Sn2PbCaO6 in Amm2, No. 38, neutral interstitial O, 30-atom cell, from the pure elements by r²SCAN => defect formation enthalpy ΔH_f 0.65 eV
Sn3Ag12Mg in P4/mmm, No. 123, neutral Ag vacancy (site 4 of 5), 32-atom cell, from the pure elements by r2SCAN-L (remark: doubtful: it includes the strain energy of another functional's geometry) => defect formation enthalpy ΔH_f 0.54 eV
AgIrRu6 in P4/mmm, No. 123, neutral Ag vacancy, 32-atom cell, from the pure elements by r²SCAN => defect formation enthalpy ΔH_f 1.28 eV
PdScY in P31m, No. 157, neutral Sc vacancy, 27-atom cell, from the pure elements by MACE-MPA-0 (machine-learned potential) => defect formation enthalpy ΔH_f 1.34 eV
TiNiSi-type AlPdY, neutral interstitial Al, 24-atom cell, from the pure elements by AM05 (remark: doubtful: it includes the strain energy of another functional's geometry) => defect formation enthalpy ΔH_f 1.76 eV
NiNa4TeO6 in P-1, No. 2, neutral Ni vacancy, 48-atom cell, from the pure elements by HSE06 (remark: doubtful: it includes the strain energy of another functional's geometry) => defect formation enthalpy ΔH_f 5.94 eV
Zn2MgSe3 in I-4m2, No. 119, neutral Cu at an interstitial site, 30-atom cell, from the pure elements by HSE06 (remark: doubtful: it includes the strain energy of another functional's geometry) => defect formation enthalpy ΔH_f 2.59 eV
TaWIr6 in P-6m2, neutral Ir vacancy (site 1 of 2), 24-atom cell, from the pure elements by HSE06 (remark: doubtful: it includes the strain energy of another functional's geometry) => defect formation enthalpy ΔH_f 3.27 eV
Rh4NiZnIn2 in P4/mmm, neutral In-on-Zn antisite, 32-atom cell, from the pure elements by PBEsol => defect formation enthalpy ΔH_f 0.04 eV
AlGa4In2Sb7 in Imm2, No. 44, neutral antisite In on the Sb sublattice (next to 1 Al and 3 Ga), 28-atom cell, from the pure elements by optPBE-vdW (remark: doubtful: it includes the strain energy of another functional's geometry) => defect formation enthalpy ΔH_f 1.35 eV
FeLa2Ge4 in Amm2, No. 38, neutral Ge vacancy (site 1 of 4), 35-atom cell, from the pure elements by PBEsol => defect formation enthalpy ΔH_f 1.82 eV
Al4B3P3As4 in R3m, No. 160, neutral P vacancy (site 1 of 3), 56-atom cell, from the pure elements by HSE06 (remark: doubtful: it includes the strain energy of another functional's geometry) => defect formation enthalpy ΔH_f 3.95 eV
Zn4Cu3Ag in P4/mmm, No. 123, neutral antisite Zn on the Cu sublattice (site 3 of 3), 32-atom cell, from the pure elements by r²SCAN => defect formation enthalpy ΔH_f 0.21 eV
ordered In0.25Ga0.75Se0.75S0.25 in R3m, No. 160, neutral Ga vacancy (next to 1 In and 3 Se), 32-atom cell, from the pure elements by r2SCAN+D3(BJ) => defect formation enthalpy ΔH_f 2.65 eV
Ga8TeSe3S4 in Pm, neutral Te-on-Se antisite (site 2 of 3), 32-atom cell, from the pure elements by rVV10 => defect formation enthalpy ΔH_f 0.62 eV
RhMoZr2 in P4/mmm, No. 123, neutral antisite Zr on the Rh sublattice, 32-atom cell, from the pure elements by r²SCAN => defect formation enthalpy ΔH_f 2.29 eV
ordered Cd0.125Zn0.875Se0.125Te0.875 in Pm, No. 6, neutral Te vacancy (site 1 of 7), 32-atom cell, from the pure elements by PBEsol => defect formation enthalpy ΔH_f 3.35 eV
SnGaMg14 in Amm2, No. 38, neutral H at an interstitial site, 32-atom cell, from the pure elements by HSE06 (remark: doubtful: it includes the strain energy of another functional's geometry) => defect formation enthalpy ΔH_f 0.38 eV
Co2Tb2I in P63/mmc, No. 194, neutral I vacancy, 30-atom cell, from the pure elements by PBEsol => defect formation enthalpy ΔH_f 3.47 eV
ordered YTa0.5Nb0.5Si in P-4m2, No. 115, neutral interstitial Ta, 24-atom cell, from the pure elements by r2SCAN-L (remark: doubtful: it includes the strain energy of another functional's geometry) => defect formation enthalpy ΔH_f 4.75 eV
In2Ga3P3As2 in R3m, neutral Ga vacancy (site 3 of 3), 40-atom cell, from the pure elements by HSE06 (remark: doubtful: it includes the strain energy of another functional's geometry) => defect formation enthalpy ΔH_f 5.13 eV
AlGa2NAs2 in Cm, No. 8, neutral As vacancy (next to 1 Al and 3 Ga), 36-atom cell, from the pure elements by r²SCAN => defect formation enthalpy ΔH_f 3.13 eV
BeMgSi2As4 in I-4, No. 82, neutral antisite Mg on the Be sublattice, 64-atom cell, from the pure elements by PET-OMat-S+D3(BJ) (machine-learned potential) => defect formation enthalpy ΔH_f -0.39 eV
Ca2ZnGa4Al3 in P-4m2, neutral Ga vacancy (site 3 of 3), 30-atom cell, from the pure elements by PBEsol => defect formation enthalpy ΔH_f 1.26 eV
Ni2CuAl2 in R3m, neutral Ni-on-Cu antisite, 35-atom cell, from the pure elements by HSE06 (remark: doubtful: it includes the strain energy of another functional's geometry) => defect formation enthalpy ΔH_f -0.19 eV
Ruddlesden–Popper antiperovskite Li7O2Br3, neutral O vacancy, 24-atom cell, from the pure elements by BEEF-vdW (remark: doubtful: it includes the strain energy of another functional's geometry) => defect formation enthalpy ΔH_f 6.82 eV
Mg2La2Sb2N in I4/mmm, neutral La interstitial, 35-atom cell, from the pure elements by r²SCAN => defect formation enthalpy ΔH_f 3.27 eV
ordered Cd0.5Zn0.5Te in R3m, No. 160, neutral antisite Zn on the Te sublattice (next to 1 Cd and 3 Zn), under -3% of biaxial strain in the (0001) plane ({111} on the underlying cubic axes), 28-atom cell, from the pure elements by LDA (remark: doubtful: it includes the strain energy of another functional's geometry) => defect formation enthalpy ΔH_f 3.61 eV
Ga6Zr10C in P-31m, No. 162, neutral Zr vacancy (site 2 of 3), 34-atom cell, from the pure elements by HSE06 (remark: doubtful: it includes the strain energy of another functional's geometry) => defect formation enthalpy ΔH_f 2.61 eV
ZnPd6W in P4/mmm, No. 123, neutral antisite Pd on the Zn sublattice, 32-atom cell, from the pure elements by r²SCAN => defect formation enthalpy ΔH_f 1.20 eV
NiFe7 in R-3m, No. 166, neutral Fe vacancy (site 4 of 4), 32-atom cell, Fe-rich by SevenNet-l3i5 (machine-learned potential) => defect formation enthalpy ΔH_f 1.23 eV
Y2IrNi3As4 in P-4m2, neutral Ir-on-Ni antisite (4-fold site), 30-atom cell, from the pure elements by HSE06 (remark: doubtful: it includes the strain energy of another functional's geometry) => defect formation enthalpy ΔH_f -0.56 eV